Simulation summary

RPBE run on Co [Fm-3m, No. 225], P interstitial (P_i), FM state, most stable position, P 6-fold coordinated to Co finished: vibrational energy ħω of P in the fixed host (lowest of three modes) = 53 meV, vibrational energy ħω of P in the fixed host (middle of three modes) = 53 meV, vibrational energy ħω of P in the fixed host (highest of three modes) = 53 meV